First-principles data

| Crystal | Symmetry | Case | Theory | Remark | Result |
|---|---|---|---|---|---|
| amorphous SiO2 with 4.1 OH groups/nm² | - | C atom (in C12H14Hf; bonded to H, 2 C and Hf; one of 8 alike) of the adsorbed product of the step O-H* + O-Hf(MeCp)2(OMe)* → (O)2Hf(MeCp)2* + MeOH (earlier: Hf(MeCp)2Me(OMe) binds at O-H and loses Me as CH4), areal coverage of 0.69 per square nanometer | r2SCAN on r2SCAN+rVV10 geometries | one small patch, and a learned potential made the glass; the surface is metastable, as it has a lower form; the product may have lower forms | Bader charge of C (ground state) -0.02 e; Bader charge of C (with the core hole, counting its charge) -1.29 e; adsorbate's gain of Bader electrons with the core hole (which overstates the charge transfer) 0.12; range of the initial-state C 1s shifts over the like atoms (highest less lowest) 0.33 eV |
| gas-phase dissociation GeMeCl⁻ → GeCl⁻ + CH3 | - | - | ωB97M-V//ωB97X-D3(BJ) | not checked against measurements | dissociation energy at 0 K 2.46 eV |
| second transition state in the aqueous cleavage of the Si-N bond of Si(OH)3-NHSiF3 (a cluster model of silicon nitride) by acid hydrolysis with H3O⁺ | - | 3 further explicit waters, etchant at 1 mol/L, associative path; at this point: Si-N breaks and H transfer | ωB97M-V/SMD//B3LYP-D4 | - | Si-N Wiberg bond order (bond to the leaving group) 0.25; intrinsic atomic orbital charge on the central Si 1.90 e; intrinsic atomic orbital charge on the leaving N -1.00 e |
| CuAl | C2/m | jump of one host Cu atom into a neighboring Cu vacancy, 2.54 Å jump with fractional vector 0.26, 0, 0.24, from the 2a Cu site to the 4i Cu site whose nearest neighbor is Al at 2.38 Å, cell with β = 125° | r2SCAN meta-GGA | not checked against measurements | energy barrier 1.66 eV; energy barrier of the reverse jump 1.51 eV |
| Si2H6* + Cl* → SiH3SiH2* + HCl* on Rh(111) predosed to 4.0 Cl per nm² | - | in-plane cell area 1.01 nm² | r2SCAN+rVV10//rev-vdW-DF2 | not checked against measurements; it may split as it lands; an adsorbed state may be short-lived; a bond is so stretched that an adsorbate may be little more than its pieces; the slab's lower magnetic state isn't used | reaction energy (each species adsorbed separately) -2.64 eV |
| clean Cu(111) surface | - | tetrakis(dimethylamido)titanium adsorbed, A = 0.88 nm² per cell | optB88-vdW//r2SCAN+rVV10 | not checked against measurements; crowded by its periodic images | molecular adsorption energy (negative if bound) -1.19 eV |
| gas-phase reaction WF6 + SiH3NHSiH3 → W(N(SiH3)2)F5 + HF | - | second reactant: a molecular model of an imide bridge; surface modeled: silicon nitride | ωB97X-D3(BJ) | - | W-N distance (new bond in the first product) 1.91 Å; W-N Mayer bond order (new bond in the first product) 1.27; Hirshfeld charge on the W in the first product 0.93 e; H-F distance (new bond in the second product) 0.93 Å; H-F Mayer bond order (new bond in the second product) 0.97 |
| low-density a-InGaZnO4 (ρ = 4.75 g/cm³) | - | O atom (bonded to 1 In, 2 Ga and 1 Zn at 1.89 to 2.26 Å), sample 1, generated by quenching, no defect introduced | r2SCAN with semicore states | such values missed their lab check; a learned potential made the glass | quadrupole coupling C_Q of ¹⁷O -1.82 MHz |
| the gas-phase dissociative ionization e⁻ + WCl5(C2H4) → WCl5 + C2H4⁺ + 2 e⁻ | - | - | r2SCAN-D4//ωB97X-D3(BJ) | not checked against measurements | thermochemical threshold energy at 0 K 10.51 eV |
| gas-phase reaction In(SiH3)3 → In(SiH3)2 + SiH3 | - | - | a collision-limit estimate on ωB97M(2)//PBE0-D3(BJ) | not checked against measurements | log10 of an upper bound on the high-pressure rate constant in s⁻¹ (200 °C) -9.9; log10 of an upper bound on the high-pressure rate constant in s⁻¹ (300 °C) -5.0; log10 of an upper bound on the high-pressure rate constant in s⁻¹ (400 °C) -1.5 |
| amorphous In-Ga-Zn oxide (In:Ga:Zn = 2:1:2) | - | Zn atom (neighbours O at 1.97, 2.01, 2.03 and 2.10 Å; H at 1.83 Å; nearest metal Zn at 2.85 Å; 1.83 Å from the defect) at interstitial H (charge -1; as H on metal; nearest metals Zn at 1.8 Å, In at 1.9 Å, Zn at 2.4 Å, In at 3.3 Å and Zn at 3.4 Å) | r2SCAN meta-GGA | not checked against measurements; a learned potential made the glass; usually not the lowest form at this charge; without the cell's charged background, about 0.2 eV higher per unit of positive charge; with the core hole its sign may differ | initial-state Zn 1s binding-energy shift (relative to its element's mean in the defect-free film) -0.30 eV; initial-state Zn 1s binding-energy shift (relative to the same atom without the defect) -0.15 eV |
| m-HfO2 | - | interstitial Au diffusion, path: the lowest for long-range travel, charge +3 | r2SCAN meta-GGA | a rival form or path lies close; not checked against measurements | lowest principal value of the saddle's elastic dipole less the ground state's orientation average (positive if it expands the crystal) -0.9 eV; middle principal value of the saddle's elastic dipole less the ground state's orientation average (positive if it expands the crystal) 12.6 eV; highest principal value of the saddle's elastic dipole less the ground state's orientation average (positive if it expands the crystal) 18.5 eV |
| gaseous Ni(SiH2Cl)Cl | - | - | PW6B95-D3(BJ)//ωB97X-D3(BJ) | a species has a lower, rearranged form | energy of the triplet relative to the singlet 23.4 kJ/mol |
| random fcc Al0.833Ag0.167 alloy with an intrinsic stacking fault on (111) | - | no segregation | PBEsol on r2SCAN geometries | the same calculation in r2SCAN missed its lab check | fault energy 173 mJ/m² |
| β-Nb2N | P-31m | - | optB88-vdW//rev-vdW-DF2 | not checked against measurements | harmonic enthalpy of formation at 298 K (from solid Nb and N2 gas at 1 bar) -1.025 eV/atom |
| gas-phase reaction MoCl4(NCMe)2 + H2 → MoHCl3(NCMe)2 + HCl | - | NCMe: acetonitrile | transition-state theory on ωB97M(2)//PBE0-D3(BJ) | not checked against measurements; oxidative addition wasn't searched | log10 of the rate per molecule in s⁻¹ under 100 Pa of the co-reactant (200 °C) -11.4; log10 of the rate per molecule in s⁻¹ under 100 Pa of the co-reactant (300 °C) -8.8; log10 of the rate per molecule in s⁻¹ under 100 Pa of the co-reactant (400 °C) -6.9 |
| a free-standing (0001) film of 3 cation layers cut from wurtzite (P63mc) GaN | - | 2×2 cell, with 3 × (OH⁻ added on the positive face and H⁺ added on the negative face) per 35 Å² cell | r2SCAN+rVV10 | not checked against measurements; sensitive to the arrangement of H; the k-mesh can miss a band edge | electron affinity (from the bulk band edge, polarization's positive face) 4.54 eV; electron affinity (from the bulk band edge, polarization's negative face) 2.12 eV |
| cuprite Cu2O | - | Ca_Cu center | DD-RSH-CAM | a further charge may be stable; this method missed its lab check | highest stable charge 1 e; lowest stable charge 0.00 e |
| polar Pca2₁ phase of Hf0.5Zr0.5O2 with 3.12 cat.% Mg and compensating vacancies on 1.56% of O sites | - | Zr16Hf15MgO63 SQS (one configuration), (111) film strained biaxially by +2%, collective polarization reversal, o-t-o path | r2SCAN meta-GGA | not checked against measurements | switching barrier 33.7 meV per formula unit; energy of the reversed state relative to the start, with the dopants left in place 5.5 meV per formula unit; spontaneous polarization (half the charge switched along c) 41.7 μC/cm² |
| GeCl6²⁻ ion in water solution | - | six-coordinate octahedral, total spin 0 | B3LYP-D4/C-PCM with no outer waters | - | bond length from Ge to Cl 2.349 Å |
| N-containing SiO2 on Si(001) | - | Si dangling bond (backed by three Si, a model of the Pb1 centre) near the interface, 0.6 Å from interface 2 on the Si side | r2SCAN meta-GGA | one site in one model; one charge is only metastable; the same calculation in HSE06 failed its lab check | transition level above valence band of Si (+1/0) -0.37 eV |
| polar orthorhombic (Pca21) HfO2 with Ca on 3.12% of the cation sites and compensating vacancies on 1.56% of the O sites | - | (111) film at +1% biaxial strain, one quasi-random Hf31CaO63 cell, uniform polarization reversal with the polar and spacer layers swapping roles | GGA-PBEsol | the same calculation in r2SCAN+rVV10 missed its lab check; another path to the same state is lower; real films switch at far lower fields | intrinsic coercive field from the path's steepest slope (forward) 14.8 MV/cm; intrinsic coercive field from the path's steepest slope (backward) 13.7 MV/cm |
| the gas-phase dissociative ionization e⁻ + tBuCOOH → (CH3)3CCO + OH⁺ + 2 e⁻ | - | parent molecule: pivalic acid | r2SCAN-D4//ωB97X-D3(BJ) | - | thermochemical threshold energy at 0 K 17.47 eV |
| NiAl | Pm-3m | free-standing 1.71 nm diameter [100] nanowire, 56-atom Al28Ni28 repeat unit | r2SCAN meta-GGA | this method missed its lab check on elements' work functions | work function 4.54 eV |